First-principles data

According to rev-vdW-DF2, Na adatom on a free-standing 1H-NbS<sub>2</sub> monolayer containing a single top-layer S vacancy (remark: the same calculation in r2SCAN+rVV10 missed its lab check; a site away from the opening is lower) has a −ΔE<sub>ads</sub> at the most stable site, relative to the free atom of 2.76 eV, an energy at the most stable site relative to bulk Na of -1.74 eV and an energy relative to an adatom on the pristine sheet at its deepest site of 0.43 eV.